crystal & space group & case & method & remark & result \\
\hline
zinc blende GaN with Gd on 25% of the cation sites & - & stress-free, one quasi-random Ga36Gd12N48 cell & r²SCAN+rVV10 & not checked against measurements & unit-cell parameter a 4.690 Å \\
InGaZnO4 & P2/m & N on O's site next to a vacancy of O, with its cations ordered, in its lowest form at each charge & hybrid DFT (HSE06) & the pair may not be bound; its two charges lie on unlike sites or axes; not checked against measurements & trap level E$_{t}$ − E$_{v}$ (+2/+1) 1.09 eV; ∂(ε(+2/+1) − E$_{VBM}$)/∂P -44 meV/GPa; ∂(E$_{CBM}$ − ε(+2/+1))/∂P 67 meV/GPa \\
amorphous In-Ga-Zn-O (In:Ga:Zn = 1:3:6) & - & Zn atom (bonded to 4 O; 3.57 Å from the defect) at an O vacancy holding one H (charge +1; as H on metal; the missing O was bonded to 1 In, 1 Ga and 2 Zn; nearest metals Ga at 1.9 Å, Zn at 2.0 Å, Zn at 2.4 Å, In at 2.8 Å and Zn at 3.6 Å) & LAK on r²SCAN geometries & such values missed their lab check; a learned potential made the glass & ⁶⁷Zn NMR quadrupolar coupling parameter C_Q 18.1 MHz \\
4H-carborundum & - & ($\mathrm{V_{C}}$ + $\mathrm{V_{C}}$) complex, C(k) and C(k) sites, total magnetization 1 μ_B (q = +1) and 0 μ_B (q = 0) & HISS + one-dimensional multiphonon theory with HSE06 coupling & from an extrapolated curve; other routes probably dominate; such values missed their lab check badly, and real capture can be far faster & electron capture cross section by direct multiphonon emission at 300 K for the defect in charge state +1 9.5e-20 cm²; σ$_{p}$ (direct multiphonon, 300 K, q = 0) 5.4e-23 cm² \\
an O vacancy with added H near the interface of amorphous SiO2 on amorphous InGaZnO4 (model 2) & - & 6.6 Å into the amorphous InGaZnO4 from interface 1 & hybrid DFT (HSE06) & one site in one model; the passivant doesn't stay bonded at the defect; includes a wider rearrangement of the stack; its depth differs with its charge; not checked against measurements & hydrogen binding energy (positive when bound, relative to the free atom) for E$_{F}$ at the bottom of the conduction band of amorphous InGaZnO$_{4}$ 3.74 eV \\
Al$_{2}$O$_{3}$ (amorphous) & - & one H2 molecule, diffusion bottleneck in one simulation cell, ring of 4 Al + 4 O, center 1.73 Å from the nearest unperturbed host atom, closest contact d(H–Al) = 1.83 Å & transition-state theory on r²SCAN+rVV10 & not checked against measurements; a learned potential made the glass; uncertain by an order of magnitude or more; a real film may be far more permeable & cell-specific log10 permeability (mol/(m s Pa), dilute gas, T = 25 °C) -55.3; cell-specific log10 permeability (mol/(m s Pa), dilute gas, T = 200 °C) -39.8; cell-specific log10 permeability (mol/(m s Pa), dilute gas, T = 400 °C) -32.1 \\
gaseous MoCl4(NH2)⁻ & - & anion of: amidotetrachloromolybdenum & ωB97M-V//ωB97X-D3(BJ) & - & ground-state spin multiplicity (2S + 1) 3 \\
water-induced Si–O bond scission in aqueous Si(OH)$_{3}$-OSi(OH)F$_{2}$ (a molecular model of SiO$_{2}$) & - & +3 explicit H2O, pure H2O, associative & r²SCAN-D4/SMD//B3LYP-D4 & this method missed its lab check & Gibbs free energy of activation ΔG‡ at 25 °C for the greatest climb from the reactants or any previously reached minimum 64.7 kJ/mol; log10 k (Eyring, per bond, k in s⁻¹, 25 °C, pure water) 1.5 \\